{"formula": "(11-20)-oriented GaInTe surface", "sg": "P3m1, trigonal", "case": "4.2 Å slab", "xc": "PBEsol", "IP [eV]": 4.3}
{"formula": "(11-20)-oriented CoOsBaO6 surface", "sg": "P312, trigonal", "case": "5.1 Å slab", "xc": "HSE12", "IP [eV]": 7.6}
{"formula": "ScSe2", "sg": "P-1", "case": "sheet, 2 layers", "xc": "LDA", "IP [eV]": 6.3}
{"formula": "Cd2P3I", "sg": "C2/c", "case": "(010) surface, 13.9 Å film", "xc": "r2SCAN", "IP [eV]": 4.6}